Simulation summary

Compound  Case  Theory  Remark  Binding energy (positive if they attract) (Ca_Hf(0) + Si_Hf(0) → Ca_Hf–Si_Hf(0)) [eV]
monoclinic hafnium oxide  Hf-site Ca neighboring Hf-site Si  DFT (r2SCAN)  the host may rearrange around Ca_Hf–Si_Hf(0); the host may rearrange around Ca_Hf(0)  1.40